gallium antimonide, +1.2% biaxial strain in the (111) plane by PBEsol => volume 29 Å³ per atom
hexagonal W2RuN (space group No. 187) by LDA => formation energy -0.3 eV per atom
orthorhombic ScMoN3 (space group No. 40) by MACE-MPA-0 (machine-learned potential) (remark: without LO-TO splitting) => highest zone-center phonon 807 cm⁻¹
tetragonal MnGa2 (space group No. 123) by LDA => lowest optical phonon at the zone centre (negative if imaginary) 137.5 cm⁻¹
Mg3Cd2ZnTe6 (space group P3m1) by r²SCAN => density 4.673 g/cm³, mean distance to the nearest neighbour 2.770 Å, lattice constant a 4.546 Å, lattice constant c 22.41 Å, mean distance from the Te site to its 4 nearest neighbours 2.790 Å
rhombohedral B7P4Sb3 (space group No. 160) by r²SCAN (remark: without LO-TO splitting) => highest zone-center phonon 793 cm⁻¹
trigonal RbLiSnCl6 (space group No. 149), at 2 GPa by PET-OMat-S (machine-learned potential) => volume 28 Å³ per atom
D022 VPd3, +2% biaxial strain in the (001) plane by PBEsol => lowest optical phonon at the zone centre (negative if imaginary) 139.2 cm⁻¹